Computed values

When Al1 B3 N4 (P-43m) is calculated with rSCAN, the volume is 6.9 Å³/atom. We ran r²SCAN on ZnPbSi (P63/mmc) and found that its formation energy is 0.58 eV/atom. We ran SCAN on the gallium antimonide GaSb and found that its volume is 28.5 Å³/atom. When B2 CoSi is calculated with GGA-PBEsol, the net magnetic moment is 0.27 μB/atom. We ran rVV10 on Ge1 Mg1 Se2 (P-6m2) and found that its volume is 30.0 Å³/atom. When InAlSb2 (P-4m2) is calculated with RPBE+D3, the volume is 32.6 Å³/atom. We ran GGA-PBEsol on the indium cobalt bismuth sulfide InCo₃BiS₂ (R-3m) and found that its formation energy is -0.35 eV/atom. We ran PET-OMat-S (machine-learned potential) on the tungsten tin rhenium sulfide WSn₂ReS₈ (P3m1) (remark: doubtful: it includes the strain energy of another functional's geometry) and found that its formation energy is -0.22 eV/atom. When the indium gallium aluminum oxide In₂GaAlO₆ (Cm) is calculated with HSE06@PBE, the computed smallest direct gap is 2.965 eV. We ran HSE06@PBE on ordered InSe₀.₅S₀.₅ (P3m1) and found that its computed band gap is 1.08 eV. We ran GGA-PBE on Hf2CSi (R-3m) (-2% biaxial strain in the (0001) plane) (remark: doubtful: the k-mesh, or the interpolation on it, may be too coarse) and found that its density of states within about 0.2 eV of the Fermi level is 0.346 states/eV per atom and its mean Fermi velocity is 5.751 10⁵ m/s. We ran LAK on ordered Hf₀.₂Zr₀.₈N (I4/m) and found that its formation energy is -1.83 eV/atom.